Task: estimate the r2SCAN result for tetragonal AlCu7La2 [#115].
Answer: mean La Bader volume 21.8 Å³, mean Cu Bader volume 16.9 Å³ and mean Al Bader volume 11.8 Å³

Task: estimate the r2SCAN result for Ta4SnC2As [P-6m2].
Answer: mean Ta Bader volume 13.2 Å³, mean Sn Bader volume 24.0 Å³, mean C Bader volume 11.7 Å³ and mean As Bader volume 19.7 Å³

Q: What does r2SCAN+rVV10 give for monoclinic C10H6Br2Cl2CuF2N2 [#14]?
A: The mean Cu Bader volume is 11.9 Å³, the mean C Bader volume is 9.8 Å³, the mean N Bader volume is 11.8 Å³, the mean H Bader volume is 5.8 Å³, the mean Br Bader volume is 33.0 Å³ and the mean Cl Bader volume is 32.3 Å³.

Task: estimate the r2SCAN+U result for triclinic MgMnVP2O8F2 [#1].
Answer: mean Mg Bader volume 5.0 Å³, mean Mn Bader volume 8.0 Å³, mean V Bader volume 7.8 Å³, mean P Bader volume 2.8 Å³, mean O Bader volume 15.3 Å³ and mean F Bader volume 13.8 Å³